DFT results

wurtzite boron nitride
functional: r²SCAN
elastic constant C11: 978 GPa
elastic constant C12: 135 GPa
elastic constant C13: 59.5 GPa
elastic constant C33: 1066 GPa
elastic constant C44: 350 GPa